First-principles data

formula, system, functional, internuclear separation R(Ge–H) [Å], shortest d(Ge–I) [Å]
gaseous GeHI3⁺, "doublet, rearranged, cation of: triiodogermane", ωB97X-D3(BJ), 1.519, 2.410